Simulation summary

formula & symmetry & method & remark & formation enthalpy [eV/atom] \\
\hline
V$_2$MoWO$_{10}$ & #81 & r²SCAN+D3(BJ) & not the ground state & -2.36 \\
HgBe$_4$S$_2$Te$_3$ & #160 & optB86b-vdW & doubtful: it includes the strain energy of another functional's geometry & -0.45 \\
Lu$_3$FeSb & #221 & HSE06 & - & 0.07 \\
Zn$_3$Au$_4$Sn & #229 & LDA & doubtful: it includes the strain energy of another functional's geometry & -0.07 \\
V$_4$WC$_4$ & #87 & r²SCAN & - & -0.54 \\
Al5Ga & Cmmm & PET-MAD-S 1.6 (machine-learned potential) & - & 0.03 \\
VNi$_2$Al$_3$ & #123 & r²SCAN & - & -0.54 \\
HfCuGe & P63/mmc & r²SCAN & - & -0.48 \\